First-principles data

When the (100) facet of BeAg2SnS4 (space group I-42m) (5.2 Å thick film) is calculated with HISS, the electron affinity (EA) is 4.55 eV.
We ran r2SCAN meta-GGA on a free-standing 2D crystal of Ga2SeS and found that its electron affinity (EA) is 3.69 eV.
When the (11-20) facet of Mg4ZnSe5 (space group R3m) (6.2 Å thick film) is calculated with r2SCAN meta-GGA, the electron affinity (EA) is 3.08 eV.
We ran TASK on the (010) facet of Sr2CaP4 (space group Fdd2) (4.3 Å thick film) and found that its electron affinity (EA) is 0.65 eV.
When a sheet of WSSe (space group Pmma) (4 layers) is calculated with TASK, the electron affinity (EA) is 3.65 eV.
When the (010) facet of YSbS3 (space group P21/m) (10.1 Å thick film) is calculated with r2SCAN meta-GGA, the electron affinity (EA) is 3.43 eV.
We ran HSE06 hybrid DFT on the (10-11) facet of Hf2CN4 (space group P-3m1) (14.2 Å thick film) and found that its electron affinity (EA) is 2.51 eV.
When a sheet of RhSbSe4 (space group C2/m) (2 layers) is calculated with rVV10, the electron affinity (EA) is 5.14 eV.
When the (001) facet of LaAs2 (space group P21/c) (20.3 Å thick film) is calculated with HISS+SOC, the electron affinity (EA) is 3.24 eV.
When the (010) facet of Ag2NiGaF8 (space group Cmmm) (3.7 Å thick film) is calculated with HSE06 hybrid DFT (remark: doubtful), the electron affinity (EA) is 7.79 eV.
We ran vdW-DF3-opt2 on a (100) film of RbCaSb (about 11 Å thick, with Sr for the outermost Ca) and found that its electron affinity (EA) is 2.49 eV.
When the (11-20) facet of CsSnSbBr6 (space group P312) (3.7 Å thick film) is calculated with N12-SX, the electron affinity (EA) is 3.28 eV.
We ran HISS on the (11-20) facet of rhombohedral V2O3 (9.5 Å thick film) (remark: doubtful) and found that its electron affinity (EA) is 4.07 eV.
When the (111) facet of Ca2RuH6 (space group Fm-3m) (16.4 Å thick film) is calculated with r2SCAN meta-GGA, the electron affinity (EA) is 1.28 eV.
When the (110) surface of K3In2Br5 (space group I4/mmm) (13.0 Å film) is calculated with DFT (PBEsol), the electron affinity (EA) is 2.29 eV.
When the (010) facet of ZrO2 (space group C2/m) (7.4 Å thick film) is calculated with r2SCAN+D3(BJ)-ATM, the electron affinity (EA) is 2.38 eV. In the lab, ZrO2 (phase not stated) shows an electron affinity of 2.07 eV.
We ran HISS on the (010) surface of TiCu3O4 (space group Cm) (5.9 Å film) and found that its electron affinity (EA) is 6.43 eV.
We ran mTASK on a free-standing 2D crystal of SiSSe (space group P21/c) (1 monolayer) and found that its electron affinity (EA) is 2.14 eV.
When the (010) surface of PbCdSn2Te4 (space group C2/m) (11.1 Å film) is calculated with rev-vdW-DF2, the electron affinity (EA) is 4.20 eV.
When the (11-20) facet of LuScO2 (space group R-3m) (5.2 Å thick film) is calculated with HSE06 hybrid DFT, the electron affinity (EA) is 2.50 eV.
We ran HSE06 hybrid DFT on a (110) film of Cs2In2As2S (about 12 Å thick (on the ordered crystal's own axes)) and found that its electron affinity (EA) is 2.04 eV.
We ran HSE06 hybrid DFT on a (10-10) film of AlSiO3 (about 8 Å thick (on the ordered crystal's own axes), with S for the outermost O) and found that its electron affinity (EA) is 2.26 eV.
When a Te_Se center in a sheet of Ni2SeS3 (substitution level 1/6) is calculated with DFT (PBEsol) (remark: doubtful), the electron affinity (EA) is 5.00 eV.
We ran mTASK on the (100) facet of CaAl2Se4 (space group I422) (14.9 Å thick film) and found that its electron affinity (EA) is 1.89 eV.